Calculated properties

Task: estimate the rSCAN result for tetragonal Mn$_{2}$Co$_{3}$Ni$_{3}$ in P-4m2.
Answer: density of states within about 0.4 eV of the Fermi level 0.759 states/eV per atom, spin polarisation near the Fermi level -48.82 % and largest spin moment on one atom 3.589 μB